Relaxed structures from a DFT study of P on Te's site in BiSbTe3 (P2/m)

They can include metastable forms and reference structures, such as a clean host or a free molecule. Learned potentials proposed many of the starting structures, and made any amorphous part.

A periodic cell (Bi10PSb10Te29, charge -1), relaxed in r2SCAN+rVV10:
50
Lattice="-7.5259 8.6777 0.0044 5.0161 4.3389 10.3884 2.5098 8.6777 -10.3928" pbc="T T T"
Bi -2.48 13.04 -8.361
Sb 1.482 10.87 -8.276
Te 0.153 8.66 -6.695
Te 0.131 13.014 -6.68
Te -3.791 15.21 -6.634
Te -1.217 10.84 -3.762
Te -1.218 15.18 -3.767
Te -1.224 6.502 -3.748
Te 2.427 8.704 -3.705
Te -5.106 13.034 -3.699
Te 2.434 13.008 -3.716
Sb 1.241 6.502 -2.007
Bi -2.513 8.666 -2.014
Sb -6.302 10.849 -2.007
Sb 1.253 10.824 -2.025
Bi -2.497 13.017 -2.032
Bi 5.029 13.002 -2.041
Sb 1.29 15.167 -1.982
Bi -2.506 17.298 -2.002
Te 0.003 4.364 -0.023
Te -3.772 6.524 -0.009
Te 0.008 8.673 -0.008
Te 3.765 10.835 0.004
Te -3.759 10.857 -0.015
Te 0.015 13.015 0.005
Te -3.757 15.165 -0.009
Te 3.747 15.185 -0.025
Te 0.018 17.336 -0.001
Sb -1.272 6.544 2.002
Bi 2.503 8.655 2.024
Sb -1.249 10.864 1.997
Sb 6.306 10.851 1.993
Bi 2.541 13.042 2.029
Sb -1.264 15.164 1.974
Bi 2.37 4.181 2.136
Bi -5.144 8.872 2.132
P 1.168 2.181 3.549
Te -2.448 8.7 3.695
Te 5.113 8.657 3.678
Te 1.232 10.845 3.737
Te -2.443 12.969 3.688
Te 1.228 15.193 3.739
Te 1.191 6.484 3.762
Te 3.783 6.511 6.634
Te -3.722 10.836 6.649
Te -0.092 8.677 6.685
Te -0.087 13.037 6.698
Bi 2.475 8.694 8.402
Sb -1.275 10.838 8.38
Te -2.509 13.008 10.366

A periodic cell (Bi10PSb10Te29, charge +1), relaxed in r2SCAN+rVV10:
50
Lattice="-7.5259 8.6777 0.0044 5.0161 4.3389 10.3884 2.5098 8.6777 -10.3928" pbc="T T T"
Bi -2.475 13.016 -8.409
Sb 1.359 10.736 -7.95
Te -0.016 8.585 -6.647
Te 0.068 12.992 -6.643
Te -3.826 15.066 -6.612
P 3.49 10.555 -6.343
Te 2.73 9.201 -4.321
Te -1.215 6.488 -3.75
Te -1.224 10.878 -3.766
Te -1.199 15.164 -3.764
Te -5.141 12.937 -3.683
Te 2.458 13.159 -3.739
Bi -2.416 17.448 -2.268
Sb 1.307 10.972 -2.205
Sb 1.142 6.3 -1.971
Bi -2.458 8.703 -1.98
Sb -6.313 10.749 -2.031
Bi -2.537 12.984 -1.972
Bi 5.066 13.033 -2.009
Sb 1.269 15.204 -1.969
Te 0.053 4.422 -0.115
Te 0.037 12.94 -0.093
Te -3.765 6.543 0.022
Te 0.003 8.671 0.029
Te -3.78 10.811 0.019
Te 3.77 10.82 -0.028
Te 3.804 15.185 -0.015
Te -0.077 17.347 -0.02
Te 0.009 21.665 0.008
Te 3.708 6.389 0.126
Sb -1.284 10.798 1.934
Sb 6.255 10.818 1.935
Sb -1.242 6.574 1.962
Bi 2.497 8.733 2.041
Bi 2.469 12.993 1.957
Bi 2.574 4.427 2.064
Sb -1.212 15.205 2.054
Bi -5.236 8.757 2.326
Te 5.118 8.642 3.696
Te -2.447 8.67 3.688
Te 1.205 10.867 3.744
Te -2.414 12.992 3.707
Te 1.237 15.171 3.735
Te 1.231 6.537 3.757
Te 3.789 6.503 6.615
Te -3.605 10.923 6.587
Te -0.102 8.692 6.689
Te -0.056 12.998 6.703
Bi 2.425 8.674 8.365
Sb -1.223 10.881 8.463

A periodic cell (Bi10PSb10Te29, charge -1), relaxed in r2SCAN+rVV10:
50
Lattice="-7.5259 8.6777 0.0044 5.0161 4.3389 10.3884 2.5098 8.6777 -10.3928" pbc="T T T"
Sb 1.263 10.848 -8.394
Bi -2.52 13.042 -8.354
Te 0.091 8.668 -6.688
Te 0.097 13.003 -6.689
Te -3.754 15.272 -6.7
Te -1.26 6.586 -3.707
Te 2.421 8.686 -3.714
Te -1.248 10.838 -3.695
Te 2.425 13.019 -3.707
Te -1.254 15.096 -3.688
Te -5.096 13.005 -3.647
Sb 1.191 6.493 -2.029
Sb 1.247 10.826 -2.004
Bi 5.044 13.016 -2.038
Sb 1.214 15.155 -2.01
Bi -2.496 17.319 -2.044
Bi -2.584 8.804 -1.824
Sb -6.14 10.835 -1.827
Bi -2.604 12.871 -1.83
Te -0.013 4.344 -0.016
Te -3.764 6.47 -0.004
Te 3.768 6.538 -0.001
Te 0.02 8.666 0.006
P -3.758 10.839 -0.008
Te 3.765 10.846 -0.004
Te 0.009 13.026 0.002
Te 3.769 15.178 -0.009
Te 0.002 17.357 -0.006
Te -0.002 21.68 -0.007
Bi 2.576 4.217 1.837
Bi -4.922 8.811 1.834
Sb -1.385 10.841 1.818
Sb -1.196 6.505 2.01
Sb 6.316 10.863 2
Bi 2.487 13.01 2.023
Sb -1.251 15.201 1.991
Bi 2.486 8.7 2.061
Te -2.423 8.68 3.642
Te -2.44 12.979 3.638
Te 1.256 2.167 3.694
Te 1.266 6.424 3.699
Te 5.118 8.682 3.706
Te 1.111 10.854 3.694
Te 1.206 15.192 3.761
Te -3.711 10.835 6.623
Te 3.908 6.493 6.686
Te -0.092 8.669 6.675
Te -0.061 13.049 6.749
Bi 2.537 8.655 8.315
Sb -1.258 10.822 8.386

A periodic cell (Bi10PSb10Te29, charge +1), relaxed in r2SCAN+rVV10:
50
Lattice="-7.5259 8.6777 0.0044 5.0161 4.3389 10.3884 2.5098 8.6777 -10.3928" pbc="T T T"
Te 2.508 8.679 -10.36
Sb 1.225 10.821 -8.389
Bi -2.495 13.008 -8.41
Te 0.053 8.582 -6.752
Te 0.081 13.009 -6.718
Te -3.807 15.157 -6.636
Te 3.582 10.725 -6.454
Te -1.085 10.707 -3.948
Te -1.051 15.267 -3.937
Te -1.211 6.497 -3.771
Te 2.451 8.595 -3.689
Te -5.113 13.008 -3.716
Te 2.47 13.027 -3.69
Bi -2.334 12.903 -2.33
Bi -2.431 8.65 -2.149
Sb 1.279 15.216 -2.069
Bi -2.409 17.263 -2.139
Sb 1.294 10.791 -2.015
Bi 5.043 12.96 -1.962
Sb 1.253 6.473 -1.944
Sb -6.217 10.963 -1.881
Te 0.047 13.027 -0.121
Te -3.756 6.578 0.013
Te -0.003 8.671 -0.046
Te 3.75 10.748 -0.013
P -3.702 11.96 0.045
Te -3.741 14.559 0.027
Te 3.776 15.18 0.003
Te -0.011 17.298 0.001
Te 0.001 4.344 0.087
Sb -1.553 11.12 1.656
Sb 6.247 10.816 1.918
Bi 2.481 12.943 1.991
Sb -1.286 6.622 2.069
Bi 2.37 8.672 2.112
Sb -1.194 15.183 2.065
Bi -5.115 8.672 2.178
Bi 2.307 4.276 2.342
Te -2.459 8.795 3.638
Te 5.077 8.632 3.663
Te 1.138 10.827 3.678
Te -2.422 12.989 3.736
Te 1.247 15.161 3.765
Te 1.088 6.622 3.936
Te 3.916 6.49 6.75
Te -0.019 8.759 6.732
Te -3.731 10.804 6.667
Te -0.088 13.029 6.729
Bi 2.526 8.666 8.452
Sb -1.208 10.875 8.461

A periodic cell (Bi10PSb10Te29, charge -1), relaxed in r2SCAN+rVV10 with forces of up to 0.12 eV/Å left:
50
Lattice="-7.5259 8.6777 0.0044 5.0161 4.3389 10.3884 2.5098 8.6777 -10.3928" pbc="T T T"
Sb 1.375 10.655 -8.673
Bi -2.452 13.039 -8.3
Te 0.137 8.671 -6.791
Te 3.682 10.828 -6.7
Te 0.143 12.967 -6.734
Te -3.823 15.221 -6.666
Te -1.2 6.508 -3.776
Te -1.201 10.846 -3.786
Te -1.203 15.183 -3.788
Te 2.428 8.7 -3.685
Te -5.151 12.968 -3.619
Te 2.514 13.03 -3.642
Bi -2.533 13.006 -2.065
Sb 1.253 6.455 -2.011
Bi -2.482 8.673 -2.037
Sb 1.251 10.835 -1.992
Sb 1.25 15.148 -2.015
Bi -2.479 17.333 -2.023
Bi 5.15 13.011 -1.878
Sb -6.414 10.664 -1.736
P -0.01 0.066 0.015
Te 0 4.377 -0.004
Te -3.741 6.508 0.01
Te 3.765 6.512 -0.001
Te 0.003 8.705 0.004
Te 3.753 10.84 -0.004
Te -3.753 10.872 0.007
Te -0.001 13.031 -0.006
Te 3.741 15.202 -0.015
Te 0.013 17.334 0.005
Sb 6.365 10.938 1.823
Bi -5.172 8.687 1.872
Bi 2.491 4.358 2.047
Sb -1.272 6.5 2.046
Bi 2.498 8.701 2.038
Sb -1.265 10.828 1.987
Bi 2.482 13.031 2.034
Sb -1.232 15.211 1.979
Te -2.517 8.685 3.631
Te 5.163 8.77 3.604
Te -2.424 13.031 3.69
Te 1.207 6.534 3.793
Te 1.193 10.859 3.773
Te 1.21 15.2 3.779
Te 3.826 6.487 6.686
Te -3.696 10.872 6.681
Te -0.151 8.793 6.754
Te -0.136 13.033 6.783
Bi 2.495 8.676 8.344
Sb -1.318 10.913 8.534

A periodic cell (Bi10PSb10Te29, charge +1), relaxed in r2SCAN+rVV10:
50
Lattice="-7.5259 8.6777 0.0044 5.0161 4.3389 10.3884 2.5098 8.6777 -10.3928" pbc="T T T"
Bi -2.537 13.102 -8.299
Sb 1.091 10.762 -8.109
Te -3.808 15.318 -6.67
Te 3.712 10.804 -6.593
Te -0.045 8.522 -6.514
Te 0.018 13.104 -6.53
Te -4.958 13.191 -3.883
Te -1.209 6.448 -3.771
Te -1.174 10.846 -3.748
Te -1.128 15.231 -3.727
Te 2.414 8.664 -3.625
Te 2.556 13.001 -3.598
Sb -6.135 10.716 -2.261
Sb 1.306 6.436 -2.147
Bi -2.484 13.044 -2.099
Bi -2.449 8.639 -2.039
Bi -2.434 17.356 -1.962
Sb 1.269 10.824 -1.911
Bi 5.135 13.12 -1.898
Sb 1.254 15.145 -1.924
P 0.022 1.118 -0.053
Te -3.718 10.876 -0.092
Te 0.004 3.693 0.021
Te -3.763 6.499 -0.02
Te -0.014 8.655 0.015
Te 3.774 10.856 0.006
Te -0.001 13.024 0.003
Te -3.777 15.144 0.014
Te 0.019 17.355 0.016
Te 3.738 15.2 0.085
Bi -5.317 8.862 1.712
Sb -1.263 10.791 1.936
Sb -1.221 15.169 1.933
Bi 2.459 8.669 1.977
Bi 2.45 12.993 2.045
Bi 2.539 4.33 2.099
Sb -1.334 6.502 2.087
Sb 6.232 10.839 2.153
Te -2.548 8.635 3.566
Te 5.118 8.663 3.664
Te 1.157 10.788 3.718
Te -2.421 12.99 3.707
Te 1.207 6.508 3.768
Te 1.205 15.191 3.75
Te 0.008 12.867 6.546
Te 3.808 6.503 6.589
Te -0.097 8.688 6.695
Te -3.734 10.86 6.664
Sb -1.229 10.794 8.278
Bi 2.539 8.636 8.405

A periodic cell (Bi10PSb10Te29, charge +1), relaxed in r2SCAN+rVV10:
50
Lattice="-7.5259 8.6777 0.0044 5.0161 4.3389 10.3884 2.5098 8.6777 -10.3928" pbc="T T T"
Bi -2.464 13.001 -8.422
Sb 1.376 10.723 -7.901
Te -0.028 8.563 -6.645
Te 0.066 12.981 -6.635
Te -3.827 15.05 -6.622
P 3.475 10.509 -6.278
Te 2.699 9.136 -4.281
Te -1.234 6.482 -3.766
Te -1.228 10.866 -3.774
Te -1.199 15.154 -3.777
Te -5.144 12.935 -3.696
Te 2.457 13.139 -3.742
Bi -2.409 17.434 -2.262
Sb 1.3 10.96 -2.195
Sb 1.131 6.305 -2.005
Bi -2.472 8.696 -1.992
Sb -6.323 10.753 -2.038
Bi -2.54 12.975 -1.986
Bi 5.069 13.02 -2.018
Sb 1.278 15.198 -1.981
Te 0.054 4.438 -0.14
Te 0.02 12.938 -0.093
Te -3.777 6.54 0.014
Te -0.009 8.659 0.021
Te -3.789 10.799 0.012
Te 3.765 10.814 -0.038
Te 3.806 15.174 -0.025
Te -0.066 17.341 -0.026
Te 0.01 21.659 -0.006
Te 3.713 6.414 0.092
Sb -1.294 10.799 1.923
Sb 6.255 10.809 1.929
Bi 2.461 12.988 1.947
Bi 2.58 4.448 2.007
Sb -1.241 6.574 1.95
Bi 2.486 8.735 2.037
Sb -1.206 15.206 2.034
Bi -5.248 8.749 2.352
Te 1.222 6.529 3.746
Te 5.108 8.637 3.685
Te -2.455 8.664 3.685
Te 1.187 10.86 3.739
Te -2.423 12.992 3.681
Te 1.231 15.164 3.727
Te 3.781 6.496 6.608
Te -3.62 10.912 6.579
Te -0.104 8.682 6.68
Te -0.07 12.996 6.692
Bi 2.415 8.67 8.355
Sb -1.233 10.885 8.466

A periodic cell (Bi20PSb20Te59, charge -1), relaxed in r2SCAN+rVV10:
100
Lattice="10.0357 4.3389 -10.3972 -2.5098 13.0166 10.3928 12.5419 4.3389 10.384" pbc="T T T"
P 11.198 6.509 -6.8
Te 7.646 4.343 -6.666
Te 6.348 6.504 -3.752
Te 13.857 6.514 -3.761
Te 9.985 4.365 -3.709
Te 9.984 8.651 -3.702
Bi 5.019 4.337 -2.014
Sb 8.778 6.509 -1.994
Sb 16.294 6.513 -2.007
Bi 12.574 8.712 -2.031
Sb 8.766 10.833 -2.011
Te 3.76 2.171 -0.006
Te 7.524 4.336 0.002
Te 3.747 6.483 -0.003
Te 11.293 6.514 0.017
Te 7.522 8.664 0.016
Te 15.068 8.685 0.023
Te 11.289 10.856 0.028
Te 7.528 13.005 0.004
Te 15.062 13.031 0.021
Te 7.529 17.345 -0.008
Bi 10.022 4.345 2.026
Sb 6.246 6.482 1.998
Sb 13.818 6.517 1.995
Bi 2.493 8.63 2.039
Bi 10.017 8.678 2.042
Bi 17.597 8.697 2.029
Sb 6.282 10.835 1.998
Sb 13.815 10.858 1.992
Bi 17.588 13.003 2.036
Bi 10.026 13.06 2.033
Sb 6.29 15.192 2.006
Sb 13.78 15.216 1.995
Sb 21.567 10.846 2.139
Bi 2.375 4.162 2.161
Bi 9.904 17.532 2.152
Te 5.051 4.313 3.718
Te 5.078 8.666 3.702
Te 12.617 8.688 3.699
Te 5.09 13.015 3.7
Te 12.615 13.039 3.698
Te 20.187 13.022 3.721
Te 16.235 15.19 3.747
Te 12.585 17.396 3.711
Te 1.166 6.479 3.791
Te 8.693 6.507 3.761
Te 16.252 6.524 3.755
Te 8.708 10.866 3.758
Te 16.252 10.857 3.762
Te 8.694 15.224 3.786
Te 11.353 6.499 6.635
Te 3.831 10.838 6.643
Te 11.358 10.842 6.633
Te 3.83 15.179 6.636
Te 11.36 15.188 6.633
Te 18.881 15.166 6.638
Te 7.45 4.342 6.711
Te 3.827 6.524 6.657
Te -0.069 8.669 6.71
Te 7.45 8.67 6.708
Te 14.98 8.671 6.694
Te 7.454 13.013 6.694
Te 14.981 13.017 6.695
Te 14.981 17.35 6.697
Bi 10.039 4.343 8.378
Sb 13.784 6.503 8.4
Bi 2.502 8.706 8.411
Bi 10.044 8.672 8.373
Sb -1.259 10.847 8.427
Sb 13.788 10.833 8.414
Sb 6.258 10.852 8.402
Bi 2.509 13.019 8.382
Bi 10.048 13.015 8.36
Bi 17.545 12.976 8.404
Sb 6.262 15.201 8.383
Sb 13.789 15.176 8.4
Bi 17.576 17.342 8.357
Bi 10.047 17.37 8.372
Sb 6.289 6.52 8.455
Te 8.776 6.514 10.372
Te 12.548 8.687 10.376
Te 8.783 10.849 10.394
Te 1.241 10.872 10.403
Te 5.019 13.031 10.388
Te 12.541 13.012 10.389
Te 8.78 15.188 10.391
Te 16.295 15.172 10.401
Te 12.543 17.357 10.4
Te 16.304 19.522 10.397
Sb 11.303 10.838 12.402
Bi 7.508 13.015 12.425
Sb 3.753 15.193 12.402
Sb 11.299 15.184 12.385
Bi 15.039 17.347 12.427
Te 10.101 13.019 14.091
Te 13.729 15.17 14.147
Te 10.105 17.359 14.086
Te 6.194 15.191 14.152
Te 8.849 15.175 17.038
Te 12.47 17.345 17.091

A periodic cell (Bi20PSb20Te59, charge +1), relaxed in r2SCAN+rVV10:
100
Lattice="10.0357 4.3389 -10.3972 -2.5098 13.0166 10.3928 12.5419 4.3389 10.384" pbc="T T T"
Te 7.509 4.258 -6.639
P 11.049 6.246 -6.386
Te 10.274 4.872 -4.355
Te 6.303 6.509 -3.807
Te 13.96 6.581 -3.829
Te 9.984 8.797 -3.765
Sb 8.805 6.64 -2.211
Sb 16.342 6.526 -2.055
Bi 12.602 8.745 -2.079
Bi 5.025 4.282 -2.006
Sb 8.786 10.908 -2.042
Te 11.302 6.516 -0.076
Te 7.552 8.6 -0.1
Te 11.296 10.861 -0.051
Te 3.753 2.145 -0.01
Te 7.534 4.343 -0.022
Te 15.053 8.687 -0.043
Te 7.511 13.02 0.007
Te 7.538 17.348 0.025
Te 3.729 6.436 0.08
Sb 13.79 6.498 1.915
Sb 13.832 10.827 1.949
Sb 6.278 15.156 1.936
Bi 10.047 4.346 1.961
Bi 2.557 4.425 1.988
Sb 6.349 6.506 1.969
Bi 2.492 8.72 2.041
Bi 10.048 8.658 1.954
Bi 17.538 8.695 1.979
Sb 6.275 10.825 1.992
Bi 10.014 13.01 1.98
Bi 17.577 13.016 1.993
Sb 13.76 15.158 2.081
Bi 9.867 17.432 2.302
Sb 21.476 10.721 2.396
Te 12.619 8.689 3.635
Te 5.061 12.982 3.636
Te 5.112 4.371 3.665
Te 1.199 6.511 3.738
Te 8.761 6.521 3.717
Te 16.226 6.513 3.692
Te 5.097 8.676 3.674
Te 8.73 10.837 3.705
Te 16.232 10.856 3.715
Te 12.609 13.013 3.679
Te 20.139 13.016 3.735
Te 16.256 15.209 3.72
Te 12.607 17.384 3.705
Te 8.692 15.105 3.775
Te 11.368 6.507 6.621
Te 3.852 6.556 6.632
Te 3.82 10.837 6.601
Te 11.367 10.835 6.621
Te 3.814 15.147 6.632
Te 11.38 15.181 6.573
Te 18.869 15.215 6.582
Te 7.505 4.36 6.694
Te 7.487 8.644 6.665
Te 14.981 8.644 6.7
Te -0.077 8.701 6.694
Te 7.447 12.981 6.676
Te 14.98 13 6.672
Te 15.004 17.352 6.661
Bi 10.099 17.453 8.166
Sb 6.269 10.77 8.323
Bi 2.441 12.983 8.329
Bi 10.05 13.03 8.334
Bi 17.577 13.065 8.252
Sb 13.797 15.165 8.342
Bi 17.564 17.389 8.324
Bi 10.076 4.365 8.373
Sb 6.316 6.52 8.434
Sb 13.788 6.509 8.394
Bi 2.504 8.723 8.366
Bi 10.061 8.668 8.356
Sb 13.733 10.776 8.42
Sb 6.176 15.007 8.44
Sb -1.287 10.888 8.465
Te 5.053 13.08 10.269
Te 8.801 15.208 10.337
Te 12.486 17.359 10.296
Te 8.804 6.52 10.377
Te 5.035 8.71 10.376
Te 12.551 8.661 10.371
Te 1.241 10.905 10.406
Te 8.79 10.851 10.358
Te 12.54 13.001 10.37
Te 16.295 15.156 10.361
Te 16.32 19.528 10.379
Sb 11.319 10.818 12.348
Sb 11.279 15.181 12.333
Sb 3.784 15.258 12.341
Bi 7.554 13.046 12.382
Bi 15.008 17.356 12.371
Te 10.107 13.018 14.041
Te 10.103 17.366 14.03
Te 6.221 15.215 14.095
Te 13.707 15.211 14.12
Te 8.85 15.193 17.026
Te 12.428 17.33 17.068

A periodic cell (Bi10PSb10Te29, charge -1), relaxed in HSE06:
50
Lattice="-7.5259 8.6777 0.0044 5.0161 4.3389 10.3884 2.5098 8.6777 -10.3928" pbc="T T T"
Bi -2.486 13.044 -8.374
Sb 1.499 10.881 -8.283
Te 0.15 8.674 -6.732
Te 0.132 13.019 -6.718
Te -3.809 15.216 -6.671
Te -1.21 6.499 -3.714
Te 2.433 8.699 -3.674
Te -1.2 10.833 -3.726
Te -5.104 13.026 -3.662
Te 2.44 13 -3.679
Te -1.215 15.175 -3.729
Sb 1.236 6.493 -1.996
Bi -2.509 8.66 -2.002
Sb -6.303 10.839 -2.001
Sb 1.251 10.817 -2.018
Bi -2.488 13.015 -2.018
Bi 5.036 12.998 -2.028
Sb 1.286 15.158 -1.971
Bi -2.499 17.29 -1.988
Te 0.001 4.366 -0.029
Te -3.766 6.516 -0.011
Te 0.008 8.672 -0.009
Te 3.764 10.836 0.006
Te -3.756 10.853 -0.015
Te 0.012 13.018 0.008
Te -3.752 15.173 -0.01
Te 3.736 15.186 -0.033
Te 0.018 17.334 -0.001
Sb -1.268 6.554 1.996
Bi 2.495 8.66 2.011
Sb -1.246 10.872 1.992
Sb 6.306 10.861 1.987
Bi 2.534 13.046 2.014
Sb -1.257 15.171 1.965
Bi 2.353 4.179 2.118
Bi -5.159 8.883 2.119
P 1.167 2.186 3.529
Te 5.108 8.66 3.637
Te 1.179 6.488 3.725
Te -2.45 8.707 3.659
Te 1.22 10.848 3.701
Te -2.444 12.974 3.652
Te 1.217 15.196 3.702
Te 3.801 6.503 6.673
Te -0.088 8.673 6.727
Te -3.714 10.835 6.683
Te -0.086 13.027 6.732
Bi 2.479 8.693 8.414
Sb -1.281 10.83 8.391
Te -2.508 13.003 10.365

A periodic cell (Bi10PSb10Te29, net moment 1 μB), relaxed in HSE06:
50
Lattice="-7.5259 8.6777 0.0044 5.0161 4.3389 10.3884 2.5098 8.6777 -10.3928" pbc="T T T"
Bi -2.49 13.043 -8.365
Sb 1.487 10.887 -8.263
Te 0.155 8.679 -6.712
Te 0.133 13.019 -6.695
Te -3.812 15.211 -6.654
Te -1.203 6.508 -3.734
Te 2.432 8.7 -3.692
Te -1.194 10.841 -3.741
Te -5.106 13.027 -3.678
Te 2.439 12.998 -3.698
Te -1.21 15.179 -3.744
Sb 1.241 6.489 -2.006
Bi -2.507 8.661 -2.015
Sb -6.298 10.836 -2.013
Sb 1.256 10.81 -2.031
Bi -2.489 13.016 -2.03
Bi 5.044 12.999 -2.042
Sb 1.292 15.15 -1.983
Bi -2.495 17.292 -2.002
Te 0.004 4.366 -0.031
Te -3.763 6.515 -0.011
Te 0.007 8.674 -0.009
Te 3.766 10.836 0.006
Te -3.756 10.853 -0.014
Te 0.011 13.015 0.009
Te -3.752 15.176 -0.013
Te 3.732 15.184 -0.039
Te 0.015 17.336 0.002
Sb -1.272 6.557 2.008
Bi 2.495 8.661 2.02
Sb -1.253 10.874 2.003
Sb 6.303 10.867 1.997
Bi 2.528 13.044 2.022
Sb -1.262 15.176 1.979
Bi 2.355 4.181 2.131
Bi -5.162 8.884 2.129
P 1.159 2.184 3.542
Te 1.175 6.482 3.743
Te -2.454 8.704 3.676
Te 5.109 8.662 3.657
Te 1.211 10.842 3.721
Te -2.45 12.971 3.673
Te 1.21 15.19 3.72
Te 3.809 6.509 6.654
Te -0.089 8.668 6.71
Te -3.702 10.84 6.668
Te -0.089 13.026 6.715
Bi 2.486 8.695 8.399
Sb -1.274 10.826 8.382
Te -2.506 13 10.364

A periodic cell (Bi10PSb10Te29, charge +1), relaxed in HSE06 with forces of up to 0.18 eV/Å left:
50
Lattice="-7.5259 8.6777 0.0044 5.0161 4.3389 10.3884 2.5098 8.6777 -10.3928" pbc="T T T"
Bi -2.464 13.009 -8.41
Sb 1.352 10.731 -7.905
Te -0.008 8.577 -6.661
Te 0.056 12.97 -6.632
Te -3.832 15.064 -6.644
P 3.479 10.531 -6.342
Te 2.741 9.233 -4.348
Te -1.237 6.477 -3.729
Te -1.222 10.879 -3.742
Te -5.147 12.92 -3.678
Te 2.444 13.17 -3.717
Te -1.185 15.167 -3.743
Bi -2.395 17.457 -2.284
Sb 1.301 10.999 -2.221
Sb 1.117 6.258 -1.99
Bi -2.466 8.701 -1.966
Sb -6.309 10.745 -2.047
Bi -2.538 12.973 -1.96
Bi 5.071 13.037 -1.979
Sb 1.278 15.212 -1.972
Te 0.057 4.438 -0.131
Te 0.044 12.918 -0.107
Te -3.762 6.538 0.016
Te -3.764 10.816 0.017
Te 3.772 10.818 -0.012
Te 3.791 15.179 -0.028
Te -0.086 17.356 -0.021
Te 0.017 21.647 -0.005
Te 3.703 6.389 0.13
Te -0.019 8.657 0.053
Sb -1.287 10.802 1.928
Sb 6.253 10.815 1.901
Bi 2.608 4.476 2.048
Sb -1.235 6.6 1.954
Bi 2.497 8.744 2.046
Bi 2.473 12.993 1.95
Sb -1.215 15.21 2.065
Bi -5.254 8.744 2.341
Te 1.221 6.557 3.735
Te 5.127 8.643 3.67
Te -2.445 8.678 3.666
Te 1.207 10.872 3.722
Te -2.39 12.999 3.694
Te 1.228 15.173 3.71
Te 3.796 6.491 6.649
Te -3.585 10.926 6.624
Te -0.103 8.678 6.706
Te -0.069 12.995 6.719
Bi 2.411 8.673 8.373
Sb -1.218 10.883 8.478

A periodic cell (Bi10PSb10Te29, charge -1), relaxed in DD-RSH-CAM:
50
Lattice="-7.5259 8.6777 0.0044 5.0161 4.3389 10.3884 2.5098 8.6777 -10.3928" pbc="T T T"
Bi -2.484 13.043 -8.364
Sb 1.497 10.879 -8.276
Te 0.152 8.671 -6.703
Te 0.131 13.017 -6.689
Te -3.802 15.214 -6.638
Te -1.206 10.834 -3.761
Te -1.217 15.175 -3.762
Te -1.216 6.499 -3.747
Te 2.433 8.702 -3.702
Te -5.106 13.029 -3.69
Te 2.439 13.002 -3.708
Sb 1.235 6.497 -2.001
Bi -2.51 8.661 -2.013
Sb -6.304 10.843 -2.004
Sb 1.25 10.821 -2.022
Bi -2.491 13.015 -2.028
Bi 5.034 12.999 -2.038
Sb 1.285 15.16 -1.976
Bi -2.5 17.293 -1.998
Te 0 4.365 -0.027
Te -3.769 6.519 -0.012
Te 0.008 8.673 -0.009
Te 3.764 10.836 0.007
Te -3.757 10.855 -0.015
Te 0.013 13.016 0.008
Te -3.755 15.17 -0.01
Te 3.742 15.187 -0.031
Te 0.019 17.335 -0.001
Sb -1.267 6.55 1.999
Bi 2.497 8.658 2.021
Sb -1.246 10.868 1.995
Sb 6.309 10.857 1.991
Bi 2.535 13.046 2.025
Sb -1.257 15.168 1.969
Bi 2.359 4.18 2.131
Bi -5.152 8.88 2.132
P 1.169 2.183 3.553
Te -2.448 8.703 3.687
Te 5.11 8.657 3.666
Te 1.224 10.848 3.734
Te -2.442 12.973 3.679
Te 1.221 15.196 3.735
Te 1.185 6.488 3.758
Te 3.794 6.506 6.641
Te -3.722 10.833 6.649
Te -0.09 8.676 6.699
Te -0.088 13.031 6.704
Bi 2.478 8.693 8.404
Sb -1.283 10.833 8.386
Te -2.509 13.006 10.367

A periodic cell (Bi10PSb10Te29, net moment 1 μB), relaxed in DD-RSH-CAM:
50
Lattice="-7.5259 8.6777 0.0044 5.0161 4.3389 10.3884 2.5098 8.6777 -10.3928" pbc="T T T"
Bi -2.488 13.042 -8.356
Sb 1.486 10.884 -8.255
Te 0.153 8.675 -6.686
Te 0.13 13.017 -6.669
Te -3.804 15.208 -6.624
Te -1.21 6.508 -3.765
Te -1.202 10.842 -3.772
Te -1.213 15.179 -3.775
Te 2.434 8.703 -3.718
Te -5.106 13.03 -3.704
Te 2.441 12.999 -3.724
Bi 5.042 13 -2.051
Sb 1.24 6.493 -2.012
Bi -2.508 8.662 -2.025
Sb -6.3 10.84 -2.018
Sb 1.254 10.813 -2.036
Bi -2.491 13.016 -2.039
Sb 1.29 15.152 -1.988
Bi -2.496 17.295 -2.012
Te 0.004 4.365 -0.029
Te -3.767 6.518 -0.011
Te 0.007 8.675 -0.009
Te 3.766 10.836 0.006
Te -3.757 10.854 -0.015
Te 0.011 13.014 0.009
Te -3.754 15.173 -0.013
Te 3.737 15.185 -0.037
Te 0.016 17.336 0.002
Sb -1.27 6.553 2.012
Bi 2.497 8.659 2.03
Sb -1.251 10.871 2.007
Sb 6.305 10.863 2.002
Bi 2.53 13.044 2.032
Sb -1.261 15.174 1.984
Bi 2.36 4.183 2.142
Bi -5.157 8.879 2.142
P 1.162 2.181 3.565
Te -2.454 8.701 3.701
Te 5.109 8.659 3.684
Te -2.45 12.97 3.698
Te 1.182 6.482 3.774
Te 1.218 10.842 3.751
Te 1.215 15.19 3.75
Te 3.8 6.513 6.624
Te -3.71 10.839 6.637
Te -0.089 8.67 6.685
Te -0.09 13.03 6.689
Bi 2.485 8.695 8.39
Sb -1.276 10.829 8.377
Te -2.507 13.002 10.366
